First-principles data

Compound, System, Theory, Remark, log10 of the rate constant from the adsorbed state in s⁻¹ at 250 °C
methylated a-SiO₂ (SiOCH model) with 2.8 Si-CH₃ and 1.4 OH per nm², "reaction [C2H3O2]* + Ru(acac)3 → acac* + [C2H3O2]Ru(acac)2 (Ru(acac)3 = tris(acetylacetonato)ruthenium) at a full inhibitor layer of acetic acid (bound by AcOH + OH* → C2H3O2* + H2O; 0.7 per nm²), 1.45 nm² cell, gas at 10 Pa", transition-state theory on rev-vdW-DF2//r2SCAN+rVV10, not checked against measurements; a higher saddle may lie on the way; an unconfirmed saddle; crowded by its periodic images; one patch of a glass that a learned potential made; the slab may have a lower form; with estimated vibrations, -13.6
non-crystalline Si₃N₄ with 4.3 surface NH₂ and 4.3 surface NH per square nanometer, "reaction RuO4 → RuO4* (in which the surface's Si-N bond parts) at a full inhibitor layer of acetic acid (bound by AcOH + NH2* → C2H3O2* + NH3; 4.3 per nm²), 1.16 nm² cell, gas at 10 Pa", transition-state theory on rev-vdW-DF2//r2SCAN+rVV10, "not checked against measurements; from a constrained structure, not a true saddle; its edge-sharing tetrahedra may be unusually reactive; its electronic state is in doubt; one patch of a glass that a learned potential made; the slab has a lower form; with estimated vibrations", -29.3
a-HfO₂ with an OH site density of 6.7 sites/nm², "reaction OH* + CF3C2H4SH → C3H4F3S* + H2O, 1.19 nm² cell, gas at 10 Pa", transition-state theory on ωB97M-V//r2SCAN+rVV10, r2SCAN+rVV10 missed its lab check on sticking probabilities; one patch of a glass that a learned potential made; with estimated vibrations, 11.7
a-Al₂O₃ with an OH site density of 7.2 sites/nm², "reaction Mo(cht)(CO)3 → Mo(cht)(CO)2* + CO (Mo(cht)(CO)3 = tricarbonyl(cycloheptatriene)molybdenum) at a full inhibitor layer of bis(dimethylamino)dimethylsilane (bound by SiMe2(NMe2)2 + H* → SiC4H12N* + C2H7N; 1.8 per nm²), 1.11 nm² cell, gas at 10 Pa", transition-state theory on ωB97M-V//r2SCAN+rVV10, "not checked against measurements; from a constrained structure, not a true saddle; one patch of a glass that a learned potential made; the constraint may raise the top; the slab has a lower form; with estimated vibrations", -8.1